Within HSE06, BaMg2Sb2 (No. 164) is found to have a calculated smallest valence-to-conduction band separation at the same k-point of 2.11 eV.